{"compound": "(101)-oriented Ba6SrBi3F8 surface", "space_group": "P4/mmm", "method": "r²SCAN+rVV10", "electron work function [eV]": 2.14}
{"compound": "(11-24)-oriented ScHfB4 surface", "space_group": "P6/mmm", "method": "r2SCAN", "electron work function [eV]": 3.77}